Calculated properties

According to WC, hexagonal CaAgAs [No. 189] has an energy relative to the P63mc structure of -59.11 meV/atom.

At the DFT-HSE06 level, cubic Sc₆In₂N [No. 225] (biaxially strained by +3% in the (111) plane) shows a calculated band gap of 0.00 eV.

According to PET-OMat-S (machine-learned potential), Mg2GdPt9 [R-3m] (remark: without LO-TO splitting) has a top optical phonon of 247 cm-1.

At the MACE-MPA-0 (machine-learned potential) level, hexagonal Ru₃GaGe₂ [No. 191] shows a shear modulus (Hill average) of 48.83 GPa, a Young's modulus (Hill average) of 132.3 GPa, an elastic constant C11 of 196.2 GPa, an elastic constant C12 of 124.5 GPa, an elastic constant C13 of 116.2 GPa and an elastic constant C33 of 278.8 GPa.

According to PET-OMat-S (machine-learned potential), Ti5Zn2 [C2/m] has a shear modulus (Hill average) of 49.00 GPa, a Young's modulus (Hill average) of 127.0 GPa, a Poisson's ratio (Hill average) of 0.296, a longitudinal speed of sound in a polycrystal of 5.592 km/s, a transverse speed of sound in a polycrystal of 3.013 km/s and an elastic Debye temperature of 395.2 K.

At the vdW-DF-cx level, tetragonal SnGe₉ [No. 119] shows a density of states within about 0.2 eV of the Fermi level of 0.025 states/eV per atom.

At the DFT-HSE06 level, 2H-SrNiO₃ shows an energy of formation of -1.73 eV/atom.

According to PET-OMat-S (machine-learned potential), orthorhombic PtCuF₄ [No. 71] ([100] axis strained by +3%, remaining dimensions unchanged) has an energy relative to the unstrained cell of 2.864 meV/atom and a uniaxial stress, positive in tension of 2.099 GPa.

At the r²SCAN+rVV10 level, orthorhombic TiMoSe₄ [No. 35] shows a calculated band gap of 0.00 eV.

At the PBEsol+D3(BJ) level, monoclinic BaSiS₃ [No. 12] (with the lattice vectors of BaSiSe₃) shows a calculated smallest direct gap of 3.047 eV.

According to DFT (LDA), tetragonal Na₂GaBO₄ [No. 82] has a mean electron mass of 0.44 m_e.

At the r²SCAN+rVV10 level, W4Ta3ReSn4 [Amm2] shows a density of states within about 0.4 eV of the Fermi level of 0.496 states/eV per atom.